When Y4PdAg2Ga [R-3m] is calculated with DFT-r2SCAN, the average net Bader charge per Y atom is 1.58 e, the average net Bader charge per Pd atom is -1.91 e, the average net Bader charge per Ag atom is -1.44 e and the average net Bader charge per Ga atom is -1.55 e.
We ran r²SCAN+U on Sr<sub>2</sub>CrVO<sub>6</sub> [Fm-3m] and found that its K/G is 1.61, its v<sub>l</sub> is 7.85 km s⁻¹, its shear wave velocity is 4.58 km s⁻¹, its average elastic wave velocity v<sub>m</sub> is 5.08 km s⁻¹, its T<sub>D</sub> is 673 K and its minimum lattice contribution to the thermal conductivity is 1.9 W/(m·K).